| Crystal | Space group | Case | Method | Remark | Ionization potential [eV] | measured |
|---|---|---|---|---|---|---|
| Ta<sub>2</sub>O<sub>5</sub>(0 1 0) slab | #59 | film thickness 13.0 Å | PBEsol | - | 5.6 | - |
| CaMg2Sb2 | - | (0001) film, about 8 Å thick | PBE | - | 4.0 | - |
| GaSe | - | point defect V<sub>Se</sub><sup>0</sup> (site 2 of 3) in a sheet, 36-site supercell | PBE | - | 5.3 | - |
| In<sub>2</sub>Te<sub>5</sub> | #36 | nanosheet, 2L | r²SCAN | - | 5.2 | - |
| ordered Hf<sub>0.5</sub>Ti<sub>0.5</sub>Se<sub>2</sub>(0 1 0) slab | #7 | film thickness 19.4 Å | WC | - | 5.7 | - |
| Pt<sub>3</sub>HfS<sub>3</sub>Te<sub>2</sub>Se<sub>3</sub> | - | nanosheet | WC | doubtful | 4.9 | - |
| SnSSe | P21/m | sheet, 3 layers | PBEsol+D3(BJ) | - | 5.9 | - |
| Sb<sub>2</sub>Te<sub>3</sub> | #166 | nanosheet, 3L | LDA | - | 4.9 | - |
| CdI2-type SnSe<sub>2</sub> | - | nanosheet, 2L | PBE+D3 | - | 6.1 | - |
| ordered GeSe<sub>0.5</sub>Te<sub>0.5</sub>(0 1 0) slab | #8 | film thickness 8.1 Å | HSE06@PBE | - | 5.1 | - |
| VOCl | Pmmn | sheet, 2 layers | r2SCAN+rVV10 | - | 5.6 | - |
| theta-Al<sub>2</sub>O<sub>3</sub>(0 0 1) slab | #12 | film thickness 22.0 Å | LDA | - | 6.9 | - |
| B1 BaS(0 0 1) slab | - | film thickness 19.3 Å | PBE+D3(BJ) | - | 4.2 | BaS (cubic, Fm-3m): ionisation energy 4.9 eV (298 K, photoelectric threshold) |
| corundum-type Ga<sub>2</sub>O<sub>3</sub>(10-11) slab | - | film thickness 8.3 Å | PBEsol | - | 7.4 | - |
| wurtzite MgSe | P63mc | (10-10) surface, 11.0 Å film | HSE06@PBE | - | 6.9 | - |
| CoLiPO<sub>4</sub>(1 0 0) slab | #82 | film thickness 9.5 Å | WC | - | 5.5 | - |